r²SCAN run on monoclinic Sc6PtP2Se3 (C2/m, monoclinic) finished: small-sphere absorption in water over the 400–700 nm range = 13 μm²/μm³, small-sphere absorption in water over the 700–1350 nm range = 14 μm²/μm³